orthorhombic Ti2Ir5Pt in Pbam, orthorhombic; r²SCAN; V/N 14.4 Å3/atom
TiVMn in Imma; r²SCAN; unscreened free-electron (Drude) plasma energy 2.88 eV; lowest principal unscreened plasma frequency 2.48 eV; lowest-energy plasmon 11.63 eV; total solar absorptance of an opaque surface 41 %; T_lum (film thickness 10 nm) 17 %; bandwidth of hyperbolic dispersion 0.00 eV
monoclinic Sc2Br3 in C2/m, monoclinic; r²SCAN with spin–orbit coupling; spin-orbit-induced spin splitting in the valence band 0.00 meV; VB spin-splitting coefficient α 0.00 eV Å; energy separation of the spin-split conduction bands 0.00 meV; conduction-band spin-splitting coefficient α 0.00 eV Å
monoclinic Cs2BaCeO4 in P2/m, monoclinic; r²SCAN shifted to the HSE06 gap; refractive index in the long-wavelength limit 1.93; ε∞ 3.71; optical constant n at 589 nm 1.98; optical anisotropy Δn in the long-wavelength limit 0.121; birefringence at a wavelength of 589 nm 0.135; Abbe coefficient 25
rhombohedral Mn3CrSe8 in R-3m, rhombohedral; r²SCAN+rVV10; density of electronic states at εF 0.27 per eV per atom
tetragonal MgInVO4 in P4122, tetragonal; r²SCAN+U; ratio of bulk to shear moduli (K/G) 2.80; compressional wave velocity 6.95 km/s; vt 3.42 km/s; average speed of sound 3.84 km/s; T_Debye 506 K; glass limit of κ_lat 1.5 W/m·K
monoclinic LaAu2Sn2 in P21/m, monoclinic; r²SCAN; calculated density 10.4 g/cm³
orthorhombic La8InGa2 in Immm, orthorhombic; r²SCAN; R(450 nm) 64 %; R(550 nm) 65 %; R(633 nm) 66 %; R(650 nm) 66 %